Ba2AuP (space group I41/amd)
functional: AMSET without the carriers' screening of phonons (r2SCAN's bands fitted to HSE06's, with spin-orbit coupling)
share of polar phonons in the pure crystal's scattering of electrons at 600 K: 94 %
ratio of the best axis's peak power factor with electrons at 600 K by AMSET to the worst axis's at that doping: 4.0
peak power factor with electrons at 600 K by AMSET along the best axis: 18.7 μW/(cm K²)
conductivity with 10¹⁹ electrons per cm³ at 600 K by AMSET: 8 S/cm
mobility with 10¹⁹ electrons per cm³ at 600 K by AMSET: 5 cm²/(V s)

stannite CdCu2SiTe4 (space group No. 121), temperature: 600, bands: hse06, carriers: electrons, doping: 19
functional: AMSET without the carriers' screening of phonons (r2SCAN's bands fitted to HSE06's, with spin-orbit coupling)
share of polar phonons in the pure crystal's scattering of electrons at 600 K: 83 %
rate at which polar phonons scatter electrons in the pure crystal at 600 K: 32.3 per ps
conductivity with 10¹⁹ electrons per cm³ at 600 K by AMSET: 209 S/cm
Seebeck coefficient with 10¹⁹ electrons per cm³ at 600 K by AMSET: -282 μV/K

2H-MoTe2 (space group P63/mmc)
functional: AMSET without the carriers' screening of phonons (r2SCAN's bands fitted to HSE06's, with spin-orbit coupling)
share of polar phonons in the pure crystal's scattering of electrons at 600 K: 87 %
ratio of the best axis's peak power factor with electrons at 600 K by AMSET to the worst axis's at that doping: 1.1
peak power factor with electrons at 600 K by AMSET along the best axis: 117.2 μW/(cm K²)
conductivity with 10¹⁹ electrons per cm³ at 600 K by AMSET: 183 S/cm
mobility with 10¹⁹ electrons per cm³ at 600 K by AMSET: 114 cm²/(V s)

ZrAt2 (space group No. 194), temperature: 600, bands: hse06, carriers: electrons, doping: 19
functional: AMSET without the carriers' screening of phonons (r2SCAN's bands fitted to HSE06's, with spin-orbit coupling)
share of polar phonons in the pure crystal's scattering of electrons at 600 K: 15 %
rate at which polar phonons scatter electrons in the pure crystal at 600 K: 1.0 per ps
Seebeck coefficient with 10¹⁹ electrons per cm³ at 600 K by AMSET: -468 μV/K

Ga3CuP2Se2 (space group No. 115)
functional: AMSET without the carriers' screening of phonons (r2SCAN's bands fitted to HSE06's, with spin-orbit coupling)
share of polar phonons in the pure crystal's scattering of electrons at 600 K: 92 %
ratio of the best axis's peak power factor with electrons at 600 K by AMSET to the worst axis's at that doping: 1.7
peak power factor with electrons at 600 K by AMSET along the best axis: 23.9 μW/(cm K²)
conductivity with 10¹⁹ electrons per cm³ at 600 K by AMSET: 282 S/cm
mobility with 10¹⁹ electrons per cm³ at 600 K by AMSET: 176 cm²/(V s)

SnGeTe2 (space group No. 160), temperature: 600, bands: hse06, carriers: electrons, doping: 19
functional: AMSET without the carriers' screening of phonons (r2SCAN's bands fitted to HSE06's, with spin-orbit coupling)
share of polar phonons in the pure crystal's scattering of electrons at 600 K: 73 %
rate at which polar phonons scatter electrons in the pure crystal at 600 K: 39.2 per ps
conductivity with 10¹⁹ electrons per cm³ at 600 K by AMSET: 231 S/cm
Seebeck coefficient with 10¹⁹ electrons per cm³ at 600 K by AMSET: -306 μV/K

BiS2 (space group No. 12)
functional: AMSET without the carriers' screening of phonons (r2SCAN's bands fitted to HSE06's, with spin-orbit coupling)
share of polar phonons in the pure crystal's scattering of electrons at 600 K: 95 %
ratio of the best axis's peak power factor with electrons at 600 K by AMSET to the worst axis's at that doping: 6.3
peak power factor with electrons at 600 K by AMSET along the best axis: 12.9 μW/(cm K²)
conductivity with 10¹⁹ electrons per cm³ at 600 K by AMSET: 26 S/cm
mobility with 10¹⁹ electrons per cm³ at 600 K by AMSET: 16 cm²/(V s)

zincblende GaSb (space group No. 216), temperature: 600, bands: hse06, carriers: electrons, doping: 19
functional: AMSET without the carriers' screening of phonons (r2SCAN's bands fitted to HSE06's, with spin-orbit coupling)
share of polar phonons in the pure crystal's scattering of electrons at 600 K: 50 %
rate at which polar phonons scatter electrons in the pure crystal at 600 K: 7.3 per ps
conductivity with 10¹⁹ electrons per cm³ at 600 K by AMSET: 789 S/cm
Seebeck coefficient with 10¹⁹ electrons per cm³ at 600 K by AMSET: -285 μV/K